PBEsol at r²SCAN's lattice run on diamond cubic silicon, V_Si-H_i associate, charge state -1, C_3v symmetry (remark: the ground state's spin is unsure) finished: d(H–Si) at the defect (64-atom host supercell, 1 k-point) = 1.524 Å